Computed values

crystal	space group	functional	reflection dip wavelength λ_dip [nm]	reflectance at the local minimum of the reflection spectrum [%]
trigonal Al2LaCaSi2	P-3m1	r²SCAN	520	37
tetragonal Ru3V2Ca	P4/mmm	r²SCAN	740	58
orthorhombic Pd6Sc5Y	Cmmm	r²SCAN	420	21
monoclinic ZnPtSr2	P21/m	r²SCAN	670	46
YSc3C2Se2	P3m1	r²SCAN	410	28
tetragonal SnRhCu2	P4/mmm	r²SCAN	510	45
rhombohedral In4MgGeSe8	R3m	r2SCAN+rVV10	480	27
hexagonal Ru3Ta	P63/mmc	r²SCAN	480	58
shandite-type In2Rh3S2	-	r²SCAN	400	37
Mg3Zr	Pm-3m	r²SCAN	560	42
Au2RhIn	I-4m2	r²SCAN	450	45
monoclinic RhY4Se2S	P2/m	r²SCAN	680	21
BaSrGa2Si2	P63/mmc	r²SCAN	660	33
ScCo2IrB	P4/mmm	r²SCAN	420	46
orthorhombic Pt2Zr	Pnma	r²SCAN	480	46
rhombohedral La8As3Te4Se	R-3m	r2SCAN+rVV10	750	9
tetragonal CuFe3Hf4	P4/mmm	r²SCAN	460	45
Hf3Mn2Rh	P4/mmm	r²SCAN	480	49
rhombohedral CaScB2O6	R-3	r²SCAN	500	2
monoclinic Pd2Ca3P4	C2/m	r²SCAN	600	34
orthorhombic Al8Rh2Ti	Immm	r²SCAN	510	46
Sr4Pt3Si	Pmm2	r²SCAN	410	37
La4Bi3As	Cmmm	r2SCAN+rVV10	610	33
hexagonal VTaSi	P-62m	r²SCAN	390	47
trigonal Ga2Pt2MgCa	P-3m1	r²SCAN	410	34
tetragonal Pt6CrTa	P4/mmm	r²SCAN	550	56
tetragonal SnAg3Te4	I-42m	r2SCAN+rVV10	560	19
hexagonal GaInTi6	P-6m2	r²SCAN	410	49
orthorhombic SnCu2SeS2	Cmc21	r²SCAN	490	23
orthorhombic Pt2Co3V3	Pmmm	r²SCAN	690	59
monoclinic Hf5P6	C2/m	r²SCAN	530	35
ZrAgAu6	C2/m	r²SCAN	570	51